{"compound": "a Si dangling bond (backed by two Si and one O) near the interface of HfO2/nitrided SiO2 on Si(001)", "system": "0.4 Å into the Si from interface 1, the upper (001) face of Si against SiO2", "method": "HSE06 hybrid DFT", "remark": "one site in one model; this method failed its lab check", "transition level above valence band of Si (+1/0) [eV]": 0.29, "transition level above valence band of Si (0/-1) [eV]": 1.11}
{"compound": "Si dangling bond (backed by three O) near the interface of SiO2 on Si(001) under 1.5% biaxial compression", "system": "a-SiO2 side of interface 2, d = 3.3 Å", "method": "r2SCAN meta-GGA", "remark": "one site in one model; one charge is only metastable; the same calculation in HSE06 missed its lab check", "transition level above valence band of Si (+1/0) [eV]": -0.38, "transition level above valence band of Si (0/-1) [eV]": 1.44}
{"compound": "a Si dangling bond (backed by two Si and one O) with P in place of the Si near the interface of Al2O3 on Si(001)", "system": "0.6 Å into the Si from interface 2, the lower (001) face of Si against Al2O3", "method": "r2SCAN meta-GGA", "remark": "one site in one model; the same calculation in HSE06 missed its lab check", "transition level above valence band of Si (-1/-2) [eV]": 0.64}
{"compound": "interstitial H near the interfaces of the ZrO2/SiO2/Si(001) structure", "system": "1.0 Å into the Si from interface 1, the upper (001) face of Si against SiO2, bonded to 2 Si at charge +1, bonded to 1 Zr at charge -1", "method": "TASK", "remark": "one site in one model; a metastable level in HSE06; a lower state of another sort isn't counted; the same calculation in HSE06 missed its lab check", "transition level above valence band of Si (+1/0) [eV]": 0.95}
{"compound": "an O vacancy near the interface of HfO2 on Si(001)", "system": "5.2 Å into the amorphous HfO2 from interface 2, the lower (001) face of Si against HfO2, at a site bonded to 3 Hf", "method": "HISS", "remark": "one site in one model; one charge is only metastable; the defect moves or rebonds away from this site; a nearby site is lower; a lower structure may be missing; the same calculation in HSE06 missed its lab check", "transition level above valence band of Si (+2/+1) [eV]": 2.77}
{"compound": "an O vacancy near the interface of Hf0.5Zr0.5O2/SiO2 on Si(001)", "system": "0.8 Å into the amorphous SiO2 from interface 3, the second interface of SiO2 with Hf0.5Zr0.5O2, at a site bonded to 1 Hf + 1 Si + 1 Zr", "method": "HISS", "remark": "one site in one model; the defect moves or rebonds away from this site; not converged with the cell's size; the same calculation in HSE06 missed its lab check", "transition level above valence band of Si (+2/0) [eV]": 0.04}
{"compound": "interstitial hydrogen near the interface between Si3N4 and Si(001)", "system": "2.1 Å into the Si from interface 1, bonded to 1 Si at charge +1, bonded to 1 Si at charge -1", "method": "r2SCAN meta-GGA", "remark": "one site in one model; its depth differs with its charge; the same calculation in HSE06 missed its lab check", "transition level above valence band of Si (+1/0) [eV]": 0.33}
{"compound": "V_N defect in the interface region of Si2N2O on Si(001)", "system": "d = 1.7 Å from interface 2 into a-Si2N2O, local coordination 3 × Si", "method": "r2SCAN meta-GGA", "remark": "one site in one model; one charge is only metastable; the same calculation in HSE06 missed its lab check", "transition level above valence band of Si (0/-1) [eV]": 0.87}
{"compound": "V_N defect in the interface region of Si4O5N2 on Si(001)", "system": "d = 2.1 Å from interface 1 into a-Si4O5N2, local coordination 3 × Si", "method": "HSE06 hybrid DFT", "remark": "one site in one model; the defect moves or rebonds away from this site; includes a wider rearrangement of the stack; not converged with the cell's size; this method missed its lab check", "transition level above valence band of Si (0/-1) [eV]": 0.96, "transition level below conduction band of Si (0/-1) [eV]": 0.17, "transition level above valence band of amorphous Si4O5N2 (0/-1) [eV]": 3.38, "transition level below conduction band of amorphous Si4O5N2 (0/-1) [eV]": 2.62}